RhCuTe₄ (No. 10) (under 8 GPa pressure) was studied in PBEsol, where its electronic DOS in a window of about ±0.2 eV centered on the Fermi energy equals 0.446 states/eV per atom. PtNi₄ (No. 87) (uniaxially strained by -3% along [110]) was studied in r2SCAN, where its electronic DOS in a window of about ±0.2 eV centered on the Fermi energy equals 1.140 states/eV per atom, its spin polarization around the Fermi energy equals -73.50 %, its largest local spin magnetic moment μ_spin equals 0.835 μ_B, its elastic strain energy equals 7.392 meV per atom and its axial stress under uniaxial loading (tensile positive) equals -6.760 GPa. Within rSCAN, NbNi2Sn (Fm-3m) is found to have an electronic DOS in a window of about ±0.2 eV centered on the Fermi energy of 0.516 states/eV per atom and a mean Fermi velocity ⟨vF⟩ of 4.142 10⁵ m/s. Within PBEsol, VZr2S3Se3 (P3m1) is found to have an electronic DOS in a window of about ±0.2 eV centered on the Fermi energy of 0.338 states/eV per atom, a spin polarization around the Fermi energy of 79.42 % and a largest local spin magnetic moment μ_spin of 1.547 μ_B. Within r2SCAN, ZrHfZn (I4mm) (on the lattice of ZrTiZn) is found to have an electronic DOS in a window of about ±0.2 eV centered on the Fermi energy of 0.776 states/eV per atom and a mean Fermi velocity ⟨vF⟩ of 3.820 10⁵ m/s. A15 Nb₃Sb (under 2 GPa pressure) was studied in PBEsol, where its electronic DOS in a window of about ±0.2 eV centered on the Fermi energy equals 0.572 states/eV per atom, its Hill-averaged shear modulus GH equals 94.03 GPa, its isotropic Young's modulus in the Voigt–Reuss–Hill (VRH) scheme equals 243.4 GPa, its stiffness matrix element C11 equals 354.3 GPa, its stiffness matrix element C12 equals 118.6 GPa and its stiffness matrix element C44 equals 80.83 GPa. As measured, Mn3ZnN (Pm-3m) has an ordered moment of 0.617 μB (cubic, for Mn, 4.2 K, Mn I site). antiperovskite Mn₃ZnN was studied in HSE06, where its electronic DOS in a window of about ±0.2 eV centered on the Fermi energy equals 0.321 states/eV per atom, its spin polarization around the Fermi energy equals -11.82 % and its largest local spin magnetic moment μ_spin equals 3.709 μ_B. Within PBEsol, Ni₅Ag (No. 65) is found to have an electronic DOS in a window of about ±0.2 eV centered on the Fermi energy of 1.699 states/eV per atom, a spin polarization around the Fermi energy of -78.96 %, a Hill-averaged shear modulus GH of 80.54 GPa, an isotropic Young's modulus in the Voigt–Reuss–Hill (VRH) scheme of 213.2 GPa, a largest local spin magnetic moment μ_spin of 0.604 μ_B and a Poisson's ratio νH in the Hill approximation of 0.323. Within MS1, SrAg3Ga2 (P6/mmm) (on the lattice of SrPt3Ga2) is found to have an electronic DOS in a window of about ±0.2 eV centered on the Fermi energy of 0.477 states/eV per atom. NbPd₆Ga (No. 123) was studied in WC, where its electronic DOS in a window of about ±0.2 eV centered on the Fermi energy equals 0.234 states/eV per atom. Pd₂Au (No. 139) was studied in PBEsol, where its electronic DOS in a window of about ±0.2 eV centered on the Fermi energy equals 1.319 states/eV per atom, its mean Fermi velocity ⟨vF⟩ equals 3.035 10⁵ m/s, its intraband plasma frequency ωp (isotropic average) equals 5.991 eV, its bare in-plane plasma frequency ωp,ab equals 6.101 eV, its Drude plasma energy ħω_p along the c axis equals 5.765 eV and its mean ρ0 × λ over crystal directions equals 7.156 10⁻¹⁶ Ω m². Within r2SCAN, PtAlPb (No. 216) is found to have an electronic DOS in a window of about ±0.2 eV centered on the Fermi energy of 0.309 states/eV per atom and a mean Fermi velocity ⟨vF⟩ of 10.36 10⁵ m/s.